Simulation summary

Q: What does PBEsol ΔSCF on r2SCAN+rVV10 geometries give for a surface Zn atom (bonded to 3 O, and to O of the adsorbate; 1.1 Å below the adsorbate-free surface's top heavy atom; one of 2 alike) beside the adsorbed product of the step OH* + AcOH → OAc* + H2O on hydroxylated wurtzite ZnO(0001), with 5.6 bridging OH per nm² (coverage 0.92 per nm²) (remark: the slab has an unscreened polarization field; the slab's own field lowers the top's lines by roughly 0.2 eV against the substrate's; the product may have lower forms)?
A: The XPS chemical shift of Zn 2p3/2 from the substrate component is 0.21 eV.